Calculated properties

1. ScCu2InO4 (C2/m), -0.75% biaxial strain in the (001) plane: AM05 calculated band gap E_g 1.23 eV
2. LaScSi2O7 (C2, monoclinic): GGA-PBE calculated band gap E_g 4.68 eV
3. ordered NaMnAs0.5Sb0.5 (P4mm, tetragonal): HSEsol calculated band gap E_g 1.36 eV
4. CdSeMoO6, two-dimensional crystal, under an in-plane biaxial strain of +3%: GGA-PBEsol calculated band gap E_g 3.21 eV
5. TaReS4 (P-6m2), at 6 GPa: r²SCAN+rVV10 calculated band gap E_g 0.00 eV
6. Li2NbBiO6 (R3, rhombohedral), under biaxial strain of +2% in the (0001) plane, other dimensions fixed: GGA-PBE calculated band gap E_g 0.00 eV
7. BaAl2ZrO6 (I-42m): rSCAN calculated band gap E_g 3.42 eV
8. In2GaP2As (P3m1): GGA-PBE calculated band gap E_g 0.21 eV